1. diffusion of the interstitial B along the coincidence interface of tetragonal MoSi2(110) with Si-terminated 3C-SiC(111), matched at 4:9 surface cells, rotated by 0.1°, SiC strained by -2% and -2.3%: PBEsol (remark: the same calculation in r2SCAN missed its lab check; an idealized interface) defect segregation energy with respect to bulk MoSi₂ (negative = bound) -1.39 eV
2. diffusion of the interstitial B along the (114)[1-10] symmetric tilt grain boundary in C11b MoSi2: PBEsol (remark: not checked against measurements) defect segregation energy with respect to bulk MoSi₂ (negative = bound) -1.47 eV